Simulation summary

S substituted for the threefold N of a dangling bond backed by two Al and one Ga, near the interface of SiO₂ with the polar faces of Al₀.₂₅Ga₀.₇₅N, 1.0 Å into the Al0.25Ga0.75N from interface 2, the N face, (000-1), of Al0.25Ga0.75N against SiO2; HSE06 (remark: one site in one model; this method missed its lab check); +1/0 trap level above the Al₀.₂₅Ga₀.₇₅N valence band edge 0.10 eV